Simulation summary

Crystal & Symmetry & Case & Theory & Electron affinity [eV] \\
\hline
HgCuSCl & Pmma, no. 51 & (0 1 1) surface plane, Cl termination above HgS$_2$, from the bulk band edges & r2SCAN+rVV10 & 4.3 \\
Ru$_3$Ti$_2$As$_2$ & R3m, no. 160 & (10$\bar{1}$1) surface plane, Ti termination above Ru, As, Ru, Ti and Ru, from the bulk band edges & r2SCAN meta-GGA & 2.6 \\
tetragonal KBH$_4$ & - & (1 0 0) surface plane, H termination above KBH$_2$, from the bulk band edges & r2SCAN meta-GGA & 0.6 \\
CaBa$_2$Te$_3$ & P$\bar{3}$m1, no. 164 & (10$\bar{1}$1) surface plane, a half layer of Ca termination above Te, from the bulk band edges & HSE06 hybrid DFT & 2.4 \\
NbS$_2$Cl$_2$ & C2/m, no. 12 & (0 1 0) surface plane, 2 Cl termination above Nb, from the bulk band edges & r2SCAN+rVV10 & 4.8 \\
VS & P6$_3$/mmc, no. 194 & (21$\bar{3}$0) surface plane, S termination above 2 V, S and S, from the bulk band edges & HSE06 hybrid DFT & 2.8 \\
Au$_2$BaGeS$_4$ & C222$_1$, no. 20 & (0 0 1) surface plane, a half layer of Ba termination above S, from the bulk band edges & r2SCAN meta-GGA & 2.6 \\
alpha-YSF & P4/nmm, no. 129 & (1 0 1) surface plane, S termination above F, from the bulk band edges & r2SCAN meta-GGA & 4.7 \\